At the GGA-PBEsol level, Ag5Pb (R32) shows an energy of formation of 0.1 eV/atom.